Calculations on a neutral tungsten monovacancy in TiW2B6 (R-3m, No. 166) (36 atoms/cell) with r²SCAN+SOC yield a DOS near EF (about ±0.4 eV) of 0.331 states/eV per atom. Calculations on InAu2Bi (P-6m2, No. 187) with optB88-vdW yield a DOS near EF (about ±0.4 eV) of 0.398 states/eV per atom, a G_Hill of 15.14 GPa, a Young's modulus E in the Hill approximation of 42.40 GPa, a C11 of 84.20 GPa, a C12 of 66.98 GPa and a C13 of 55.54 GPa. With optB88-vdW, we obtain for rhenium at the tungsten position in C15 HfW2 (Fd-3m, No. 227) (sublattice concentration 1/16) a DOS near EF (about ±0.4 eV) of 0.450 states/eV per atom. Calculations on Bi2InSbTe6 (Cm, No. 8) with PBE+D3(BJ) yield a DOS near EF (about ±0.4 eV) of 0.179 states/eV per atom.